{"compound": "C13H13Cl2CuN3OS", "space_group": "P-1, triclinic", "method": "r2SCAN+rVV10", "dNN(Cu–O) [angstrom]": 1.95, "dNN(H–Cl) [angstrom]": 2.21, "dNN(Cu–Cl) [angstrom]": 2.25}